Calculated properties

transition-state theory on HSE06-D3(BJ)//r2SCAN+rVV10 gives the reaction MoO2Cl2 → MoO2Cl* + Cl* at a full inhibitor layer of (dimethylamino)trimethylsilane (bound by SiMe3(NMe2) + H* → SiC3H9* + C2H7N; 2.5 per nm²) on amorphous HfO2 with 6.7 OH/nm² (1.19 nm² periodic slab, gas held at 10 Pa) (remark: not checked against measurements; in the adsorbed product the ligand only bridges to the surface; one patch of a glass that a learned potential made; the product can fall back, so it assumes a further step that takes 1 s; with estimated vibrations) a log10(net TOF / s⁻¹) at 250 °C, without competing reactions of -7.3, a log10(net TOF / s⁻¹) at 400 °C, without competing reactions of -8.6 and a log10(net TOF / s⁻¹) at 550 °C, without competing reactions of -9.5.